Relaxed structures from a DFT study of interstitial C near the interface of amorphous Al2O3 on amorphous InGaZnO4

They can include metastable forms and reference structures, such as a clean host or a free molecule. Learned potentials proposed many of the starting structures, and made any amorphous part.

A periodic cell (Al52CGa20In20O158Zn20, charge +2), relaxed in r2SCAN:
271
Lattice="11 0 0 0 11 0 0 0 25.6374" pbc="T T T"
O 7.562 9.494 0.224
O 0.271 9.927 0.234
Ga 8.293 3.771 0.318
In 2.566 3.95 0.51
Zn 6.954 0.273 0.683
Zn 3.556 0.542 0.687
O 5.685 7.199 0.661
In 9.401 9.098 1.044
Ga 5.681 5.31 1.079
O 8.965 5.344 1.103
In 3.565 7.519 1.086
O 1.383 7.728 1.145
O 5.845 3.241 1.18
In 10.947 6.147 1.162
O 3.828 5.39 1.338
O 9.085 2.671 1.602
Zn 10.985 2.908 1.634
O 3.327 9.836 1.635
O 0.415 0.984 1.739
O 3.099 2.197 1.668
Zn 1.449 9.653 1.837
O 0.939 4.482 2.176
O 5.819 0.294 2.364
O 8.778 10.628 2.435
O 9.635 7.564 2.534
Ga 5.768 2.129 2.571
O 6.381 5.566 2.869
Zn 8.441 5.837 2.95
Ga 10.353 0.318 3.065
O 4.274 7.707 3.102
Ga 2.836 2.016 3.458
Zn 8.839 2.893 3.493
O 0.387 9.747 3.5
In 4.24 9.887 3.528
O 1.017 6.707 3.736
O 7.139 2.121 3.825
O 4.584 2.697 3.91
Zn 4.968 4.705 3.958
Ga 1.323 4.868 3.981
Ga 10.718 8.001 3.969
In 7.345 10.923 4.088
O 9.376 4.556 4.245
O 2.912 0.388 4.28
Zn 2.838 7.123 4.25
In 6.012 7.325 4.284
O 1.619 3.013 4.357
O 10.094 1.478 4.471
O 5.998 9.393 4.491
O 3.199 5.199 4.596
O 7.922 6.892 4.96
O 2.915 8.822 5.144
Zn 1.557 10.18 5.06
O 8.74 10.041 5.414
Ga 5.757 2.445 5.477
O 6.176 4.262 5.533
Zn 0.145 2.935 5.654
O 10.652 8.151 5.781
O 6.617 0.912 5.937
O 0.861 4.896 5.937
In 8.284 4.992 5.93
O 5.083 6.821 6.15
In 9.741 0.526 6.413
In 2.815 4.077 6.411
In 8.64 8.227 6.525
O 4.195 2.39 6.616
Zn 0.284 6.54 6.713
O 0.768 10.734 6.756
In 3.841 8.255 6.927
Zn 2.811 0.917 7.01
O 9.775 2.597 7.037
O 1.558 2.502 7.165
Zn 5.707 5.367 7.339
O 9.393 6.316 7.342
O 4.173 10.366 7.287
O 1.705 7.672 7.634
In 6.359 10.802 7.628
O 7.472 4.42 7.785
O 7.06 8.809 7.773
Ga 0.76 9.276 7.911
O 8.452 0.39 8.097
O 4.032 4.542 8.122
In 8.108 2.531 8.47
O 6.095 1.841 8.648
Ga 4.418 2.652 8.565
In 0.274 3.019 8.746
O 10.113 9.025 8.761
Zn 8.64 5.529 8.977
O 4.194 8.274 9.027
O 3.33 1.113 9.068
Ga 3.864 10.174 9.185
O 5.985 6.057 9.316
O 1.94 9.754 9.342
O 9.476 3.809 9.613
Zn 2.164 7.618 9.602
In 6.317 8.116 9.587
O 10.93 1.196 9.726
O 5.686 10.318 9.84
In 9.397 10.842 9.915
O 1.639 3.912 10.034
Zn 1.671 0.537 10.08
Ga 4.503 5.236 10.066
O 8.306 7.029 10.283
O 4.497 3.374 10.373
O 0.44 6.889 10.448
Ga 9.963 7.912 10.351
Zn 6.162 1.238 10.527
O 8.105 1.437 10.53
O 3.119 6.363 10.691
Ga 2.86 3.05 11.197
O 9.801 9.424 11.436
Zn 7.201 5.835 11.518
In 9.278 2.761 11.569
In 1.1 5.294 11.648
O 2.265 1.398 11.685
O 3.408 9.251 11.725
O 5.3 5.768 11.894
Ga 4.223 7.385 11.87
O 5.951 8.351 11.946
O 5.178 1.091 12.132
Zn 5.073 10.208 12.108
O 10.995 3.48 12.341
O 8.112 4.368 12.277
O 2.727 4.237 12.591
O 10.241 0.819 12.765
Ga 1 1.43 12.971
Ga 10.579 9.889 13.109
Ga 2.427 9.041 13.298
Zn 4.347 4.8 13.408
O 0.664 8.327 13.437
O 3.429 7.355 13.494
Ga 5.863 1.813 13.619
O 7.74 1.967 13.635
O 0.255 5.654 13.632
O 8.067 7.257 13.754
Ga 6.49 8.379 13.753
O 1.427 10.71 13.786
O 5.814 3.621 13.871
Al 7.654 3.795 13.878
O 6.249 10.146 14.043
Al 10.987 3.976 14.134
O 0.934 2.476 14.399
O 9.531 9.99 14.602
O 7.181 5.474 14.675
Al 0.535 7.024 14.666
In 9.271 1.107 14.837
O 9.31 3.61 14.806
C 8.071 6.471 14.759
O 3.125 9.252 15.076
O 4.13 5.666 15.323
Al 3.642 7.496 15.323
O 5.723 7.607 15.294
O 5.282 1.387 15.355
O 1.978 6.731 15.598
Al 1.958 10.472 15.589
Al 6.178 10.893 15.656
O 3.064 3.402 15.812
Al 5.766 5.73 15.905
O 0.604 4.258 16.016
Al 2.437 5.046 16.039
O 10.381 7.4 15.951
Al 1.418 2.507 16.111
Al 9.886 9.13 16.105
O 7.8 0.306 16.22
O 2.312 1.004 16.274
Al 4.592 2.736 16.375
O 0.512 9.815 16.393
O 10.547 1.837 16.519
O 8.266 8.492 16.556
Al 9.792 3.499 16.663
O 5.776 4.103 16.728
Al 8.863 6.744 16.659
O 5.524 9.751 16.806
Al 6.569 8.298 16.955
O 8.893 5.015 17.105
O 8.066 2.718 17.283
O 6.769 6.432 17.275
O 3.951 7.644 17.275
Al 7.293 4.223 17.625
O 2.781 10.184 17.721
Al 7.886 1.069 17.81
O 2.506 5.21 17.811
O 4.33 1.958 17.924
Al 4.208 9.287 17.88
O 1.56 2.588 18.038
Al 2.672 1.054 18.149
Al 1.049 9.624 18.095
Al 2.76 6.852 18.342
O 10.328 3.496 18.493
O 1.422 7.952 18.508
Al 10.889 1.769 18.636
O 10.271 9.132 18.592
O 6.471 0.481 18.67
Al 1.186 4.288 18.658
O 0.918 0.241 18.841
O 9.33 0.777 18.77
O 8.968 6.843 18.827
O 6.677 8.454 18.752
O 0.143 5.734 18.875
Al 9.483 5.012 19.147
Al 7.181 6.745 19.114
Al 10.772 7.453 19.189
O 7.474 4.787 19.295
Al 5.131 1.514 19.483
O 4.54 9.34 19.667
Al 9.492 10.282 19.69
Al 6.366 9.95 19.839
O 3.364 0.912 19.894
O 3.481 6.716 19.944
O 1.89 4.236 20.35
O 0.437 1.94 20.443
O 6.015 2.816 20.446
O 5.967 6.385 20.359
O 7.998 10.107 20.516
Al 0.967 0.226 20.735
Al 6.138 4.625 20.827
Al 4.845 7.761 20.771
O 2.054 9.775 20.842
O 5.581 0.363 20.902
O 9.695 4.83 20.898
O 0.057 7.504 20.942
Al 3.749 10.489 20.961
Al 2.941 5.48 21.076
O 10.44 10.405 21.116
Al 1.278 3.01 21.493
O 6.188 8.78 21.496
O 4.373 4.58 21.648
Al 6.607 1.674 21.836
Al 0.011 5.834 21.784
Al 1.637 8.199 21.767
O 3.587 8.238 22.011
O 1.777 6.301 22.121
Al 7.586 9.621 22.17
O 8.277 2.365 22.255
O 7.188 4.867 22.314
Al 8.889 4.226 22.395
O 1.006 0.498 22.545
O 2.665 2.5 22.536
O 0.334 3.984 22.598
O 3.861 10.954 22.765
Al 4.136 3.387 22.941
Al 10.604 10.268 22.898
O 6.989 0.119 23.019
O 9.059 9.095 23.018
O 5.606 2.417 23.131
O 9.768 5.971 23.081
Al 2.471 0.881 23.328
O 0.755 8.866 23.271
O 5.018 6.452 23.592
Al 4.135 7.923 23.642
Al 6.573 5.774 23.722
Al 9.265 7.48 23.785
Al 5.346 10.846 23.752
Al 8.71 1.753 23.883
O 10.002 0.557 24.199
O 9.307 3.57 24.225
O 7.568 7.182 24.209
Al 0.096 3.953 24.326
O 5.347 9.139 24.256
O 4.059 3.49 24.705
O 2.82 8.06 24.776
O 2.152 0.542 24.983
Al 5.714 2.66 25.031
Al 1.039 8.404 25.015
O 6.686 4.624 25.107
O 5.198 0.826 25.24
O 7.5 1.971 25.185
O 0.998 5.167 25.2
O 10.267 7.67 25.238
Al 6.542 8.239 25.213
O 0.599 2.597 25.338
Al 0.445 0.762 25.509

A periodic cell (Al52CGa20In20O158Zn20, charge +2), relaxed in r2SCAN:
271
Lattice="11 0 0 0 11 0 0 0 25.6374" pbc="T T T"
O 7.56 9.48 0.239
O 0.261 9.915 0.234
Ga 8.291 3.756 0.311
In 2.568 3.97 0.5
O 5.683 7.18 0.632
Zn 6.953 0.258 0.711
Zn 3.529 0.569 0.693
Ga 5.689 5.306 1.073
O 8.961 5.339 1.08
In 3.571 7.526 1.089
O 1.386 7.726 1.147
In 9.401 9.096 1.054
O 5.845 3.247 1.174
In 10.942 6.148 1.167
O 3.835 5.394 1.345
O 9.091 2.68 1.61
Zn 0 2.912 1.641
O 3.322 9.849 1.621
O 0.401 0.98 1.735
O 3.082 2.23 1.661
Zn 1.447 9.661 1.832
O 0.929 4.501 2.194
O 5.819 0.318 2.388
O 8.758 10.636 2.442
O 9.636 7.56 2.543
Ga 5.78 2.156 2.58
O 6.409 5.592 2.855
Zn 8.454 5.83 2.931
Ga 10.331 0.34 3.064
O 4.324 7.736 3.079
Ga 2.851 2.088 3.459
Zn 8.855 2.931 3.5
O 0.371 9.768 3.483
In 4.265 9.934 3.494
O 1.048 6.756 3.738
O 7.151 2.16 3.822
O 4.602 2.761 3.901
Zn 4.983 4.766 3.958
Ga 1.34 4.919 3.986
Ga 10.725 8.019 3.973
In 7.349 10.969 4.117
O 2.944 0.456 4.248
Zn 2.877 7.171 4.241
O 9.388 4.597 4.254
In 6.067 7.375 4.255
O 1.631 3.065 4.373
O 10.101 1.521 4.464
O 5.997 9.441 4.525
O 3.213 5.249 4.593
O 7.952 6.95 4.999
Zn 1.576 10.261 4.987
O 2.945 8.913 5.052
O 8.746 10.102 5.444
Ga 5.768 2.518 5.482
O 6.2 4.333 5.529
Zn 0.162 3.006 5.668
O 10.661 8.201 5.78
O 0.875 4.967 5.944
O 6.657 1.004 5.954
In 8.326 5.054 5.955
O 5.093 6.893 6.096
In 9.756 0.6 6.412
In 2.827 4.163 6.433
O 4.2 2.466 6.601
In 8.672 8.287 6.563
Zn 0.321 6.616 6.732
O 0.81 10.848 6.679
In 3.939 8.417 6.816
Zn 2.802 1.026 6.962
O 9.782 2.682 7.051
O 1.558 2.589 7.186
O 4.194 10.526 7.215
Zn 5.699 5.45 7.303
O 9.428 6.363 7.404
O 1.812 7.812 7.492
In 6.406 10.889 7.637
O 7.483 4.445 7.779
O 7.105 8.897 7.816
Ga 0.826 9.375 7.806
O 8.476 0.486 8.103
O 4.068 4.604 8.121
In 8.098 2.582 8.509
Ga 4.434 2.761 8.56
O 10.139 9.168 8.601
O 6.093 1.93 8.672
In 0.222 3.033 8.758
O 4.27 8.445 8.924
Zn 8.532 5.554 9.019
O 3.353 1.248 9.114
Ga 3.918 10.352 9.103
O 6.074 6.181 9.21
O 2.006 9.892 9.245
Zn 2.415 7.859 9.44
In 6.336 8.223 9.633
O 10.942 1.201 9.703
O 9.435 3.79 9.746
O 5.704 10.439 9.788
In 9.386 10.903 9.919
O 1.668 3.853 10.015
Zn 1.686 0.593 10.099
O 0.654 7.154 10.084
Ga 10.047 7.969 10.071
Ga 4.815 5.295 10.193
O 8.429 7.076 10.257
O 4.548 3.452 10.42
Zn 6.084 1.27 10.56
O 8.037 1.409 10.578
O 3.376 6.52 10.571
In 1.565 5.615 11.13
Ga 2.901 3.035 11.237
O 9.833 9.388 11.313
O 2.172 1.441 11.743
In 9.079 2.752 11.723
O 3.382 9.296 11.832
O 5.506 5.909 11.939
Zn 7.588 6.25 11.944
Ga 4.319 7.509 11.939
O 5.946 8.502 11.927
O 5.147 1.208 12.227
Zn 4.997 10.306 12.364
O 2.776 4.367 12.499
O 8.203 4.504 12.455
O 10.819 3.864 12.579
C 0.108 5.097 12.617
O 10.139 1.201 12.802
Ga 0.974 1.161 13.089
Ga 9.787 8.896 13.095
O 8.314 7.708 13.213
Ga 2.284 8.993 13.303
Zn 4.37 4.938 13.359
O 3.314 7.227 13.435
O 0.522 8.118 13.418
Ga 5.862 2.003 13.681
O 7.721 2.118 13.688
Ga 6.709 8.401 13.777
O 0.04 5.52 13.857
O 1.495 10.622 13.902
O 5.844 3.823 14.002
Al 7.703 4 14.074
O 6.237 10.148 14.058
O 1.027 2.431 14.379
Al 10.954 3.784 14.527
O 9.509 9.884 14.607
In 9.231 1.003 14.786
Al 0.538 7.004 14.788
O 9.291 3.561 15.015
O 7.492 5.527 15.041
O 3.081 9.108 15.069
O 5.715 7.538 15.191
O 4.142 5.615 15.348
Al 3.672 7.413 15.285
O 5.311 1.402 15.377
O 1.976 6.627 15.614
Al 1.948 10.332 15.661
Al 6.151 10.866 15.669
Al 5.845 5.598 15.801
O 10.149 7.178 15.794
O 3.088 3.307 15.869
O 0.716 4.199 16.097
Al 2.519 4.964 16.101
O 7.795 0.241 16.236
Al 1.449 2.424 16.161
Al 8.54 6.438 16.208
Al 9.773 8.955 16.154
O 2.254 0.893 16.324
O 8.114 8.242 16.342
O 0.47 9.565 16.366
O 10.506 1.79 16.503
Al 4.598 2.667 16.46
O 5.727 4.034 16.787
O 5.475 9.687 16.775
Al 9.598 3.345 16.85
Al 6.456 8.169 16.931
O 8.853 4.995 17.25
O 6.692 6.335 17.332
O 3.946 7.58 17.288
O 7.957 2.671 17.387
Al 7.2 4.221 17.718
O 2.716 10.06 17.697
Al 7.843 0.993 17.845
O 2.511 5.154 17.863
Al 4.183 9.226 17.884
O 4.282 1.84 17.964
O 1.527 2.507 18.077
Al 0.979 9.502 18.091
Al 2.623 0.947 18.186
Al 2.742 6.806 18.375
O 1.351 7.852 18.533
O 10.158 9.023 18.516
O 10.27 3.398 18.559
O 6.424 0.399 18.676
Al 10.875 1.693 18.699
Al 1.143 4.239 18.659
O 6.692 8.429 18.711
O 0.869 0.132 18.834
O 9.308 0.702 18.771
O 0.075 5.654 18.856
Al 9.423 4.976 19.242
Al 7.172 6.735 19.174
Al 10.681 7.35 19.25
O 8.917 6.774 19.282
O 7.422 4.694 19.388
Al 5.082 1.418 19.526
O 4.524 9.263 19.661
Al 9.461 10.195 19.681
Al 6.347 9.877 19.842
O 3.31 0.786 19.924
O 3.43 6.687 19.988
O 1.851 4.194 20.357
O 5.91 6.331 20.355
O 0.445 1.849 20.467
O 5.96 2.733 20.466
O 7.974 10.084 20.528
Al 0.969 0.132 20.741
Al 6.111 4.566 20.826
Al 4.823 7.698 20.791
O 2.024 9.676 20.837
O 5.549 0.277 20.922
O 9.74 4.677 20.966
O 0.085 7.407 20.978
Al 3.724 10.357 21.008
Al 2.92 5.419 21.096
O 10.434 10.306 21.093
Al 1.276 2.95 21.5
O 6.192 8.71 21.477
O 4.352 4.515 21.648
Al 6.581 1.605 21.844
Al 0.035 5.739 21.84
Al 1.625 8.122 21.785
O 3.597 8.264 22.019
O 1.807 6.252 22.18
Al 7.568 9.57 22.175
O 8.24 2.312 22.263
O 7.157 4.825 22.316
Al 8.834 4.16 22.412
O 0.994 0.41 22.546
O 2.671 2.417 22.516
O 0.43 3.956 22.644
O 3.844 10.895 22.796
Al 4.122 3.323 22.939
Al 10.586 10.206 22.893
O 6.978 0.07 23.03
O 9.048 9.053 23.018
O 5.586 2.348 23.145
O 9.774 5.913 23.116
Al 2.451 0.822 23.329
O 0.738 8.809 23.279
O 5.004 6.439 23.548
Al 4.136 7.915 23.648
Al 6.555 5.758 23.71
Al 9.271 7.438 23.789
Al 5.335 10.831 23.776
Al 8.691 1.705 23.887
O 9.988 0.52 24.191
O 9.297 3.526 24.206
O 7.562 7.159 24.195
Al 0.083 3.941 24.34
O 5.357 9.119 24.259
O 4.052 3.472 24.698
O 2.822 8.054 24.78
O 2.13 0.535 24.99
Al 5.707 2.64 25.037
Al 1.035 8.386 25.024
O 6.682 4.607 25.092
O 7.494 1.948 25.198
O 0.988 5.157 25.215
Al 6.557 8.224 25.209
O 5.19 0.808 25.267
O 0.572 2.584 25.347
O 10.257 7.656 25.251
Al 0.423 0.753 25.507

A periodic cell (Al52CGa20In20O158Zn20), relaxed in r2SCAN:
271
Lattice="11 0 0 0 11 0 0 0 25.6374" pbc="T T T"
O 7.59 9.5 0.186
O 0.285 9.925 0.198
Ga 8.298 3.775 0.319
In 2.572 3.964 0.508
O 5.696 7.19 0.621
Zn 3.574 0.555 0.706
Zn 7.026 0.276 0.759
In 9.42 9.104 1.038
Ga 5.692 5.309 1.073
O 8.962 5.358 1.074
In 3.575 7.535 1.088
O 1.391 7.737 1.117
O 5.861 3.245 1.164
In 10.95 6.158 1.176
O 3.839 5.405 1.306
O 9.095 2.688 1.599
O 3.325 9.835 1.613
O 0.393 0.971 1.725
O 3.098 2.216 1.657
Zn 0.001 2.904 1.66
Zn 1.444 9.661 1.834
O 0.949 4.497 2.153
O 5.8 0.321 2.354
O 8.738 10.659 2.391
O 9.634 7.569 2.514
Ga 5.758 2.154 2.578
O 6.388 5.572 2.847
Zn 8.434 5.846 2.946
Ga 10.316 0.331 3.066
O 4.283 7.716 3.09
Ga 2.827 2.058 3.457
Zn 8.836 2.917 3.503
O 0.353 9.756 3.469
In 4.229 9.906 3.522
O 1.024 6.734 3.687
O 7.134 2.146 3.812
O 4.573 2.736 3.903
Zn 4.968 4.749 3.975
Ga 1.311 4.895 3.974
Ga 10.708 8.001 3.969
In 7.332 10.969 4.124
O 2.897 0.418 4.243
O 9.382 4.59 4.23
O 1.557 3.029 4.299
Zn 2.847 7.14 4.268
In 6.026 7.355 4.292
O 10.056 1.496 4.462
O 5.993 9.424 4.478
O 3.18 5.212 4.584
O 7.934 6.921 4.965
Zn 1.531 10.217 5.027
O 2.907 8.869 5.103
O 8.731 10.098 5.438
Ga 5.718 2.5 5.504
O 6.171 4.306 5.531
Zn 0.109 2.971 5.624
O 10.648 8.178 5.77
O 6.58 0.967 5.946
O 0.841 4.946 5.917
In 8.306 5.018 5.95
O 5.03 6.85 6.12
In 9.71 0.584 6.47
In 2.787 4.154 6.455
O 4.152 2.453 6.617
In 8.631 8.28 6.551
Zn 0.277 6.583 6.746
O 0.775 10.809 6.719
In 3.847 8.333 6.906
Zn 2.771 0.975 6.957
O 9.7 2.69 7.013
O 1.507 2.553 7.121
Zn 5.67 5.427 7.34
O 4.16 10.446 7.274
O 9.386 6.367 7.381
O 1.724 7.735 7.605
In 6.338 10.888 7.665
O 7.428 4.476 7.795
O 7.004 8.882 7.764
Ga 0.756 9.334 7.857
O 8.393 0.503 8.169
O 4.024 4.56 8.184
In 8.05 2.623 8.543
Ga 4.344 2.712 8.61
O 10.061 9.164 8.634
O 6.021 1.923 8.71
In 0.19 3.056 8.677
Zn 8.528 5.589 9
O 4.17 8.371 9.029
O 3.265 1.195 9.054
Ga 3.839 10.284 9.165
O 5.927 6.147 9.255
O 1.922 9.836 9.307
Zn 2.276 7.779 9.587
In 6.295 8.185 9.599
O 10.843 1.27 9.713
O 9.481 3.924 9.651
O 1.712 3.838 9.917
O 5.603 10.415 9.925
Zn 1.585 0.616 9.983
In 9.271 10.989 10.047
Ga 4.591 5.261 10.138
Ga 9.899 8.021 10.117
O 8.28 7.111 10.245
O 0.458 7.109 10.298
O 4.411 3.41 10.528
Zn 6.09 1.352 10.604
O 8.032 1.651 10.633
O 3.108 6.362 10.693
In 1.128 5.404 11.16
Ga 2.751 3.04 11.283
O 9.733 9.401 11.393
O 2.158 1.371 11.665
In 9.299 2.982 11.658
O 3.348 9.2 11.769
O 5.334 5.832 11.936
Zn 7.422 6.287 11.889
Ga 4.224 7.419 11.932
O 5.912 8.384 12.046
Zn 5.05 10.197 12.103
O 0.068 3.894 12.182
O 5.207 1.073 12.271
O 8.043 4.529 12.37
O 10.064 1.175 12.732
O 2.47 4.326 12.76
Ga 0.892 1.053 12.94
Ga 9.779 8.832 13.153
O 8.312 7.617 13.334
Ga 2.29 8.963 13.279
Zn 4.249 4.911 13.364
O 0.541 8.097 13.438
O 3.292 7.242 13.494
Ga 5.878 1.829 13.743
O 5.623 3.652 13.836
Al 0.904 3.945 13.769
Ga 6.703 8.398 13.838
O 1.458 10.574 13.822
Al 7.373 4.03 13.899
O 7.719 2.237 13.981
O 10.917 5.603 13.986
O 6.4 10.168 14.118
O 1.209 2.296 14.197
C 9.815 5.232 14.596
O 9.532 9.872 14.636
In 9.264 0.966 14.716
O 9.614 3.968 14.66
Al 0.598 7.07 14.872
O 7.278 5.423 15.025
O 3.079 9.167 15.081
O 4.132 5.622 15.327
Al 3.677 7.467 15.306
O 5.677 7.556 15.259
O 5.391 1.331 15.482
Al 1.91 10.397 15.566
O 0.98 4.231 15.691
O 2.03 6.69 15.704
Al 6.277 10.82 15.735
Al 8.726 6.417 15.79
O 3.181 3.276 15.859
Al 5.766 5.66 15.917
Al 1.456 2.461 15.985
O 10.31 7.366 15.968
Al 2.594 4.958 16.081
O 10.485 1.963 16.229
O 8.108 8.14 16.226
O 7.928 0.173 16.316
O 2.218 0.918 16.314
Al 9.76 9.039 16.26
O 0.468 9.731 16.384
Al 4.656 2.64 16.471
Al 9.632 3.435 16.737
O 5.715 4.033 16.807
O 5.544 9.673 16.823
Al 6.507 8.129 16.943
O 8.875 5.076 17.096
O 8.001 2.748 17.242
O 3.941 7.62 17.295
O 6.561 6.313 17.437
Al 7.245 4.328 17.623
Al 7.895 1.095 17.82
O 2.532 5.167 17.848
O 2.756 10.131 17.767
Al 4.202 9.259 17.869
O 4.272 1.857 17.986
O 1.495 2.56 18.024
Al 1.018 9.583 18.066
Al 2.623 0.996 18.157
Al 2.719 6.844 18.335
O 10.275 3.456 18.462
O 1.339 7.915 18.504
O 10.126 9.097 18.457
O 6.477 0.491 18.659
Al 1.202 4.273 18.671
O 6.802 8.464 18.709
O 0.871 0.197 18.843
O 9.355 0.822 18.767
Al 10.913 1.787 18.766
O 0.117 5.679 18.837
Al 9.451 5.005 19.221
Al 7.213 6.75 19.155
Al 10.689 7.389 19.202
O 7.498 4.691 19.337
O 8.957 6.784 19.295
Al 5.098 1.458 19.522
O 4.583 9.293 19.64
Al 9.498 10.286 19.654
Al 6.4 9.918 19.802
O 3.45 6.722 19.946
O 3.286 0.843 19.953
O 5.951 6.344 20.341
O 1.9 4.219 20.355
O 0.473 1.913 20.49
O 5.991 2.761 20.461
O 8.013 10.179 20.513
Al 1.04 0.176 20.729
Al 6.156 4.584 20.8
Al 4.868 7.727 20.756
O 2.069 9.696 20.819
O 5.562 0.303 20.89
O 9.797 4.667 20.936
O 0.12 7.438 20.934
Al 3.765 10.397 20.987
Al 2.966 5.462 21.075
O 10.486 10.355 21.063
O 6.25 8.735 21.437
Al 1.327 2.995 21.522
O 4.384 4.543 21.63
Al 6.607 1.628 21.841
Al 0.062 5.774 21.81
Al 1.658 8.149 21.756
O 3.643 8.268 21.996
Al 7.603 9.608 22.145
O 8.272 2.33 22.248
O 1.835 6.283 22.151
O 7.196 4.846 22.293
Al 8.875 4.19 22.394
O 1.049 0.437 22.53
O 2.712 2.449 22.524
O 0.469 4 22.648
O 3.883 10.913 22.783
Al 4.16 3.365 22.94
Al 10.627 10.237 22.868
O 6.984 0.089 23.002
O 9.081 9.08 22.978
O 5.621 2.389 23.133
O 9.775 5.952 23.054
O 0.769 8.832 23.249
Al 2.499 0.846 23.332
O 5.027 6.433 23.529
Al 4.158 7.909 23.634
Al 6.583 5.764 23.7
Al 9.284 7.465 23.762
Al 5.364 10.828 23.78
Al 8.731 1.743 23.88
O 10.024 0.547 24.157
O 9.328 3.557 24.186
O 7.58 7.175 24.173
O 5.377 9.114 24.238
Al 0.111 3.954 24.344
O 4.072 3.484 24.697
O 2.839 8.052 24.754
O 2.167 0.552 24.987
Al 5.728 2.642 25.034
Al 1.052 8.391 25.002
O 6.7 4.614 25.077
O 5.214 0.819 25.247
O 7.523 1.96 25.18
O 0.999 5.181 25.203
O 10.275 7.668 25.214
Al 6.576 8.233 25.202
O 0.594 2.592 25.341
Al 0.456 0.76 25.505
